Simulation summary

ZrSnS2Se2 (space group Pm), sheet, 2 layers / r2SCAN+D3(BJ) / cleaving energy 0.3 J/m^2